KMgBr₂Cl (No. 11) by HSE06 → calculated VBM–CBM gap 5.5 eV
SrLaAuSe₃ (No. 11) by r2SCAN+rVV10 → La 5d electron count per atom (filled states) 1.9, La 4f electron count per atom (filled states) 0.2, La 4f-band center vs. VBM (occupied states) -1.69 eV, Au 5d electron count per atom (filled states) 9.7, Au 5d-band center vs. VBM (occupied states) -3.83 eV, Se 4p electron count per atom (filled states) 4.9